Calculated properties

AsS₂ (P2₁), conduction-band electrons by HSE06 + SOC => maximum S²σ/τ at 300 K for abs(S) ≥ 100 μV/K 6.8 ×10¹⁰ W/(m K² s)
Sn₃Ca₉N₂ (P3̄m1) by r²SCAN => phonon free energy F_ph(50 K) 33 meV atom⁻¹, phonon free energy F_ph(100 K) 29 meV atom⁻¹, phonon free energy F_ph(200 K) 10 meV atom⁻¹, phonon free energy F_ph(298 K) -20 meV atom⁻¹, phonon free energy F_ph(600 K) -153 meV atom⁻¹, phonon free energy F_ph(1000 K) -389 meV atom⁻¹
ErSCl (Pmmn), conduction-band electrons by HSE => absolute Seebeck coefficient S(T = 900 K) at doping level N = 1e+18 cm⁻³ -758 μV/K, absolute Seebeck coefficient S(T = 900 K) at doping level N = 1e+19 cm⁻³ -560 μV/K, absolute Seebeck coefficient S(T = 900 K) at doping level N = 1e+20 cm⁻³ -363 μV/K, absolute Seebeck coefficient S(T = 900 K) at doping level N = 1e+21 cm⁻³ -178 μV/K
manganese dihydrogen pyrophosphate (C2/c) by r2SCAN+U => specific heat at constant volume at 298 K 0.733 J/g·K
CsSmCdSe3 (Cmcm) by r2SCAN+rVV10 => √⟨u²⟩ per Cartesian component for Cs at 298 K 0.158 angstrom, √⟨u²⟩ per Cartesian component for Sm at 298 K 0.106 angstrom, √⟨u²⟩ per Cartesian component for Cd at 298 K 0.122 angstrom, √⟨u²⟩ per Cartesian component for Se at 298 K 0.110 angstrom
WC-type tantalum(III) nitride by r²SCAN => combined compliance S11 + S12 (0 K) 1.21 1/TPa, 0 K compliance matrix element S13 -0.21 1/TPa, 0 K compliance matrix element S33 1.25 1/TPa
wurtzstannite CZGeS by r2SCAN + SOC (remark: The undoped crystal's own electrons and holes change the coefficient by 10 μV/K or more up to 10¹⁸ per cm³ at 900 K, and the second set's often at heavier doping and lower temperature too. Those values hang on the gap, and on giving electrons and holes the same relaxation time. r2SCAN usually makes a gap too narrow. HSE06 gives these bands a gap of 1.77 eV) => intrinsic electrical conductivity divided by the relaxation time at 600 K 0.00062 ×10¹⁸ per Ω m s, intrinsic electrical conductivity divided by the relaxation time at 900 K 0.021 ×10¹⁸ per Ω m s
NaPr2(SO4)2F3 (C2/c) by r²SCAN => square root of the a-axis mean-square displacement of S at 298 K 0.078 angstrom, rms vibrational amplitude of S in the b direction at 298 K 0.068 angstrom, rms displacement of S along c at 298 K 0.074 angstrom, square root of the a-axis mean-square displacement of O at 298 K 0.109 angstrom, rms vibrational amplitude of O in the b direction at 298 K 0.102 angstrom, rms displacement of O along c at 298 K 0.104 angstrom
Mg₂BaSi₂ (I4/mmm) by r2SCAN + SOC (remark: The undoped crystal's own electrons and holes change the coefficient by 10 μV/K or more up to 10²¹ per cm³ at 300 K, up to 10²¹ at 600 K and up to 10²¹ at 900 K, and the second set's often at heavier doping and lower temperature too. Those values, of which some even have their sign reversed, hang on the overlap, and on giving electrons and holes the same relaxation time. r2SCAN can close a real gap. HSE06 gives these bands no gap) => Seebeck coefficient along a at zero doping and T = 300 K 2 μV/K, Seebeck coefficient along a at zero doping and T = 600 K 4 μV/K, Seebeck coefficient along a at zero doping and T = 900 K 8 μV/K, intrinsic Seebeck coefficient along the c axis at 300 K 4 μV/K, intrinsic Seebeck coefficient along the c axis at 600 K -17 μV/K, intrinsic Seebeck coefficient along the c axis at 900 K -56 μV/K
Pb2Cu(BO3)2 (P21/c) by r²SCAN => phonon free energy F_ph(50 K) 82 meV atom⁻¹, phonon free energy F_ph(100 K) 79 meV atom⁻¹, phonon free energy F_ph(200 K) 67 meV atom⁻¹, phonon free energy F_ph(298 K) 47 meV atom⁻¹, phonon free energy F_ph(600 K) -45 meV atom⁻¹, phonon free energy F_ph(1000 K) -221 meV atom⁻¹
TmCoO3 (Pnma), at 300 K by r2SCAN+U => Λ_median of heat-carrying phonons 80 nm, median group velocity v_g of the heat carriers 3.1 km s⁻¹, median phonon lifetime (heat-carrying modes) 21 ps
Zn2SnGeN4 (I-4), electrons by r2SCAN + SOC => absolute Seebeck coefficient S(T = 900 K) at doping level N = 1e+18 cm⁻³ -384 μV/K, absolute Seebeck coefficient S(T = 900 K) at doping level N = 1e+19 cm⁻³ -199 μV/K, absolute Seebeck coefficient S(T = 900 K) at doping level N = 1e+20 cm⁻³ -72 μV/K
Ag₂BaSiTe₂Se₂ (C2) by HSE06 + SOC => thermoelectric power of the undoped crystal along its lowest-resistivity direction at 600 K 263 μV/K, thermoelectric power of the undoped crystal along its lowest-resistivity direction at 900 K 184 μV/K, thermopower S at 600 K (undoped, direction of second-highest electrical conductivity) -213 μV/K, thermopower S at 900 K (undoped, direction of second-highest electrical conductivity) -147 μV/K, zero-doping Seebeck coefficient at 600 K in the third most conductive principal direction 117 μV/K, zero-doping Seebeck coefficient at 900 K in the third most conductive principal direction 95 μV/K
ZrTi3N4 (Cmmm) by r²SCAN => phonon free energy F_ph(50 K) 69 meV atom⁻¹, phonon free energy F_ph(100 K) 68 meV atom⁻¹, phonon free energy F_ph(200 K) 61 meV atom⁻¹, phonon free energy F_ph(298 K) 47 meV atom⁻¹, phonon free energy F_ph(600 K) -30 meV atom⁻¹, phonon free energy F_ph(1000 K) -189 meV atom⁻¹
orthorhombic silicon diphosphide (Pnma) by r2SCAN+rVV10 => E_hull 18 meV atom⁻¹, cohesive energy 4.12 eV atom⁻¹, volumetric mass density 2.42 g/cc
copper(II) metavanadate (C2/c) by r²SCAN => phonon cutoff frequency 1018 1/cm, highest LO phonon frequency at Γ 1018 1/cm, ⟨ω_ph⟩ 396 1/cm, Debye temperature Θ_D based on the mean phonon frequency ⟨ω⟩ 760 K, largest frequency gap in the phonon band structure 55 1/cm, zero-point vibrational energy 73.7 meV atom⁻¹